Calculated properties

InGaZnO$_{4}$ in the amorphous state, In atom (bonded to 6 O; 3.40 Å from the defect) at interstitial H (charge -1; as a hydroxyl; nearest metals Zn at 2.3 Å, Ga at 2.3 Å, In at 2.6 Å, Ga at 2.7 Å and Ga at 3.2 Å) by r2SCAN (remark: not checked against measurements; a learned potential made the glass; it may ionize in a larger cell; metals trap two of the electrons, and in HSE06 such forms are almost never as stable as charge +1; includes a lasting rearrangement of the glass; without the cell's charged background, about 0.2 eV higher per unit of positive charge; with the core hole its sign may differ) -> initial-state In 1s core-level shift (CLS) from the mean In binding energy in the defect-free film 0.26 eV, initial-state ΔBE(In 1s) vs. the same atom without the defect -0.17 eV